First-principles data

r2SCAN+rVV10 run on fcc Pt (111)/orthorhombic CaNb2O4 (010) junction finished: d_min (film–substrate) = 2.99 Å, interface dipole potential step ΔV = 3.36 eV
r2SCAN+rVV10 run on cubic LuS (100)/cubic SrTiO3 (100) junction finished: d_min (film–substrate) = 2.33 Å, interface dipole potential step ΔV = -1.49 eV